Calculated properties

| formula | space group | case | method | result |
|---|---|---|---|---|
| ScLa3 | Pm-3m | - | PBE | formation energy per atom 0.0 eV/atom |
| MgLa2BaO5 | I4/mcm | compare: mixture | PBE | equilibrium volume V0 (GGA-PBE) 15.72 Å³/atom; PBE formation energy -3.012 eV/atom |